With r2SCAN, we obtain for an O atom (bonded to 2 In and 1 Zn at 1.92 to 2.18 Å) in low-density amorphous structure of InGaZnO4 at 4.75 grams per cubic centimetre (defect-free, quenched sample 6) (remark: such values missed their lab check; a learned potential made the glass) a C_Q (e²qQ/h) of ¹⁷O of 3.97 MHz and a quadrupolar asymmetry parameter ηQ of 0.65.